Relaxed structures from a DFT study of the reaction (CH3)2NNH2* + O* → CH3N(CH2)NH2* + OH* on Mo(110) precovered with 10.7 O per nm²

They can include metastable forms and reference structures, such as a clean host or a free molecule. Learned potentials proposed many of the starting structures, and made any amorphous part.

A slab (Mo64O12), relaxed in rev-vdW-DF2 with the first 32 atoms held:
76
Lattice="10.9074 0 0 -3.6358 10.2836 0 0 0 25" pbc="T T F"
Mo 0 0 6
Mo 2.727 0 6
Mo 5.454 0 6
Mo 8.181 0 6
Mo -0.909 2.571 6
Mo 1.818 2.571 6
Mo 4.545 2.571 6
Mo 7.272 2.571 6
Mo -1.818 5.142 6
Mo 0.909 5.142 6
Mo 3.636 5.142 6
Mo 6.363 5.142 6
Mo -2.727 7.713 6
Mo 0 7.713 6
Mo 2.727 7.713 6
Mo 5.454 7.713 6
Mo 0.909 1.285 8.226
Mo 3.636 1.285 8.226
Mo 6.363 1.285 8.226
Mo 9.089 1.285 8.226
Mo 0 3.856 8.226
Mo 2.727 3.856 8.226
Mo 5.454 3.856 8.226
Mo 8.181 3.856 8.226
Mo -0.909 6.427 8.226
Mo 1.818 6.427 8.226
Mo 4.545 6.427 8.226
Mo 7.272 6.427 8.226
Mo -1.818 8.998 8.226
Mo 0.909 8.998 8.226
Mo 3.636 8.998 8.226
Mo 6.363 8.998 8.226
Mo 1.806 2.573 10.438
Mo 4.535 2.555 10.409
Mo 9.976 2.564 10.447
Mo 0.925 5.126 10.435
Mo 2.746 0.007 10.487
Mo 5.475 0.008 10.485
Mo 7.272 2.574 10.484
Mo -1.785 5.108 10.518
Mo 3.65 5.112 10.467
Mo 6.402 5.109 10.47
Mo -2.669 7.719 10.462
Mo 0.068 7.698 10.484
Mo 2.783 7.705 10.476
Mo 5.501 7.687 10.481
Mo -3.624 10.273 10.476
Mo 4.547 10.278 10.459
Mo 5.28 3.709 12.627
Mo 2.638 3.815 12.58
Mo 4.815 6.357 12.648
Mo 0.849 1.196 12.651
Mo 3.54 1.245 12.681
Mo 6.261 1.234 12.689
Mo 9.005 1.223 12.678
Mo -0.068 3.629 12.686
Mo -0.564 6.365 12.742
Mo 2.138 6.482 12.715
Mo 7.629 6.524 12.667
Mo -1.681 8.911 12.732
Mo 1.013 8.928 12.724
Mo 3.778 8.963 12.732
Mo 6.445 8.963 12.753
Mo 7.904 3.923 12.911
O 1.072 5.032 13.674
O 6.33 5.094 13.666
O 9.345 2.918 13.816
O 2.178 0.333 13.88
O 4.874 0.325 13.871
O 7.584 0.366 13.911
O 10.386 0.36 13.879
O 8.884 5.509 13.858
O 5.074 7.934 13.889
O -0.358 7.992 13.933
O 2.377 8.005 13.933
O 7.798 8.086 13.95
